Within DFT-PBEsol, tetragonal Tl2SeCl4Br2 (I4/mmm, No. 139) is found to have a mean electron effective mass of 0.43 electron masses. rhombohedral Mg3SnSeTe3 (R3m, No. 160) was studied in DFT-r2SCAN, where its mean electron effective mass equals 0.24 electron masses. Within mTASK, rhombohedral Sn5S2Se2Te (R3m, No. 160) is found to have a mean electron effective mass of 0.24 electron masses. Zn2SSe (R3m) (at 1.5 GPa) was studied in DFT-PBEsol, where its mean electron effective mass equals 0.14 electron masses. triclinic C2H18ZnN2O12S2 (P-1, No. 2) (pressurized to 1 GPa) was studied in r2SCAN+rVV10+SOC, where its mean electron effective mass equals 0.79 electron masses. rhombohedral CdSnSi2O6 (R-3, No. 148) was studied in r2SCAN+rVV10, where its mean electron effective mass equals 1.02 electron masses. Within r2SCAN+D3(BJ), monoclinic C20H8S2 (P21/c, No. 14) (pressurized to 4.5 GPa) is found to have a mean electron effective mass of 2.62 electron masses. PbSnS3 (Cmcm) was studied in HLE17, where its mean electron effective mass equals 0.84 electron masses.